Simulation summary

## Ti$_{3}$Al (space group I4/mmm, No. 139)
HISS results
density of states within about 0.4 eV of the Fermi level: 0.612 states/eV per atom

## UV$_{2}$O$_{6}$ (space group P$\bar{3}$1m, No. 162), neutral point defect v$_{O}$, 27-atom cell
PBEsol results
remark: doubtful
density of states within about 0.4 eV of the Fermi level: 0.783 states/eV per atom
spin polarisation near the Fermi level: 83.78 %

## HfNbNiGe$_{2}$ (space group C2/m, No. 12), point defect Ti$_{Hf}$, 1 in 6
r2SCAN+SOC results
density of states within about 0.4 eV of the Fermi level: 0.490 states/eV per atom

## MgLa$_{2}$Ga$_{2}$ (space group P4/mbm, No. 127), point defect Li$_{Ga}$, 1 in 12
r2SCAN+SOC results
density of states within about 0.4 eV of the Fermi level: 0.948 states/eV per atom

## Al3N2As (space group P3m1)
rev-vdW-DF2 results
density of states within about 0.4 eV of the Fermi level: 0.125 states/eV per atom

## Ir$_{3}$Cu (space group C2/m, No. 12), neutral point defect V$_{Ir}$ (next to 4 Cu and 8 Ir), 36-atom cell
BEEF-vdW results
density of states within about 0.4 eV of the Fermi level: 1.002 states/eV per atom

## Pt$_{3}$Ag (space group R$\bar{3}$m, No. 166)
vdW-DF3-opt1 results
density of states within about 0.4 eV of the Fermi level: 0.836 states/eV per atom

## Ti3VC3 (space group Cmcm)
LDA results
density of states within about 0.4 eV of the Fermi level: 0.466 states/eV per atom